formula & case & method & smallest distance between an molybdenum atom and any ruthenium atom [Å] & Bader charge of the Mo solute [e] & dilation normal to the GB plane relative to the clean GB [Å] \\
\hline
(21-31) twin boundary in hcp ruthenium containing molybdenum impurities & substitutional (Ru replaced), solute loading 1.07 atoms per nm² & r²SCAN & 2.46 & 0.87 & 0.02 \\